{"compound": "face-centered cubic Cd", "method": "LDA", "remark": "doubtful", "density of states within about 0.4 eV of the Fermi level [states/eV per atom]": 0.372}
{"compound": "tetragonal TiPt8 (001) surface", "space_group": "I4/mmm, No. 139", "system": "7.9 Å thick", "method": "r2SCAN", "remark": "doubtful: it includes the strain energy of another functional's geometry", "surface energy [J/m2]": 2.28}